Calculated properties

Q: What does rev-vdW-DF2 give for Ni substituting for Ga (Ni_Ga) in full-Heusler Co2MnGa (dopant: Ni, 12.5%)?
A: The N(E) within ~0.4 eV of EF is 0.798 states/eV per atom, the spin polarization around the Fermi energy is 37.58 %, the total spin magnetic moment of the cell is 35.17 μ_B and the largest local spin magnetic moment μ_spin is 2.619 μ_B.

Q: What does PBEsol give for ordered In0.6Ga0.4Te (No. 12)?
A: The N(E) within ~0.4 eV of EF is 0.412 states/eV per atom.

Task: estimate the r2SCAN result for rhombohedral Sb (No. 166) (remark: doubtful: the k-mesh, or the interpolation on it, may be too coarse).
Answer: N(E) within ~0.4 eV of EF 0.129 states/eV per atom

Q: What does r2SCAN give for Hf substituting for Zr (Hf_Zr) (8-fold site) in Zr5Ge3N (No. 193) (dopant: Hf, 5%)?
A: The N(E) within ~0.4 eV of EF is 0.426 states/eV per atom.

Q: What does optB88-vdW give for Cd substituting for Mn (4-fold site) in CuMn5S8 (I-4m2) (1 in 10)?
A: The N(E) within ~0.4 eV of EF is 0.600 states/eV per atom, the spin polarization around the Fermi energy is -64.60 %, the total spin magnetic moment of the cell is 13.03 μ_B and the largest local spin magnetic moment μ_spin is 3.438 μ_B.

Q: What does LAK give for TaPd3 (No. 194)?
A: The N(E) within ~0.4 eV of EF is 0.447 states/eV per atom.

Task: estimate the PBEsol result for Fe3Pt2Pd2Ni3 (P4mm).
Answer: N(E) within ~0.4 eV of EF 1.061 states/eV per atom, spin polarization around the Fermi energy -45.60 %, GH 90.43 GPa, Young's modulus (Voigt–Reuss–Hill average) 239.0 GPa, elastic stiffness constant C11 379.1 GPa and elastic stiffness constant C12 111.6 GPa

Task: estimate the PBEsol result for neutral Ti on the Co site (Ti_Co) (site 2 of 2) in TiCo4Al5 (No. 123) (periodic cell with 40 atoms).
Answer: N(E) within ~0.4 eV of EF 0.628 states/eV per atom

Q: What does PBEsol give for Sc4TaN5 (Immm)?
A: The N(E) within ~0.4 eV of EF is 0.193 states/eV per atom.

Q: What does vdW-DF3-opt1 give for Ru5Sn7 (No. 107) (remark: doubtful: the average over energy may be far from the value at the Fermi level itself, and can even change the other way)?
A: The N(E) within ~0.4 eV of EF is 0.718 states/eV per atom.

Q: What does HISS give for Y2Ni4CuP3 (P-4m2)?
A: The N(E) within ~0.4 eV of EF is 0.288 states/eV per atom.

Q: What does AM05 give for MnRu3Ir2 (No. 10)?
A: The N(E) within ~0.4 eV of EF is 1.029 states/eV per atom, the spin polarization around the Fermi energy is 2.31 % and the largest local spin magnetic moment μ_spin is 1.692 μ_B.

Q: What does HSE06 give for Ge substituting for In (Ge_In) in La2InBi5 (No. 65) (1 in every 4 substituted)?
A: The N(E) within ~0.4 eV of EF is 0.470 states/eV per atom.

Q: What does BEEF-vdW give for Ga substituting for Ir (13-fold site) in Ir3Si (I4/mcm) (1 in 24)?
A: The N(E) within ~0.4 eV of EF is 0.583 states/eV per atom.

Task: estimate the HSE06 result for Al substituting for Si (Al_Si) (next to 3 Hf, 1 Si and 5 Ti) in Hf2Ti3Si4 (No. 14) (dopant: Al, 12.5%).
Answer: N(E) within ~0.4 eV of EF 0.481 states/eV per atom

Q: What does r2SCAN+SOC give for Sb substituting for Pd (Sb_Pd) (4-fold site) in Pd2Si (No. 157) (1 in every 18 substituted)?
A: The N(E) within ~0.4 eV of EF is 0.270 states/eV per atom.